RPBE on rescaled r2SCAN geometries gives the bound C–vacancy pair, with the vacancy on the Ti site, in Si2 Ti1 (Fddd) (remark: not checked against measurements) a log10 of the vacancy concentration per host atom required to trap 50% of the C at 100 °C of -8.1, a log10 of the vacancy concentration per host atom required to trap 50% of the C at 400 °C of -4.8 and a log10 of the vacancy concentration per host atom required to trap 50% of the C at 800 °C of -3.3.
DFT-r2SCAN gives C trapped at a vacancy of N in ZrN (Fm-3m) (remark: not checked against measurements) a log10 of the vacancy concentration per host atom required to trap 50% of the C at 100 °C of -80.7, a log10 of the vacancy concentration per host atom required to trap 50% of the C at 400 °C of -44.5 and a log10 of the vacancy concentration per host atom required to trap 50% of the C at 800 °C of -27.7.
r2SCAN+rVV10 on rescaled r2SCAN geometries gives C bound to a monovacancy in Nb (Im-3m) (remark: not checked against measurements) a log10 of the vacancy concentration per host atom required to trap 50% of the C at 100 °C of -6.6, a log10 of the vacancy concentration per host atom required to trap 50% of the C at 400 °C of -4.0 and a log10 of the vacancy concentration per host atom required to trap 50% of the C at 800 °C of -2.9.
PBEsol on rescaled r2SCAN geometries gives C bound to a monovacancy in Pt (Fm-3m) (remark: not checked against measurements; run without spin, though r2SCAN would give the crystal moments) a log10 of the vacancy concentration per host atom required to trap 50% of the C at 100 °C of -6.3, a log10 of the vacancy concentration per host atom required to trap 50% of the C at 400 °C of -3.8 and a log10 of the vacancy concentration per host atom required to trap 50% of the C at 800 °C of -2.7.
DFT-r2SCAN predicts that the bound C–vacancy pair, with the vacancy on the Ir site, in Ir1 Si1 (Pnma) (remark: not checked against measurements) has a log10 of the vacancy concentration per host atom required to trap 50% of the C at 100 °C of -7.1, a log10 of the vacancy concentration per host atom required to trap 50% of the C at 400 °C of -4.0 and a log10 of the vacancy concentration per host atom required to trap 50% of the C at 800 °C of -2.6.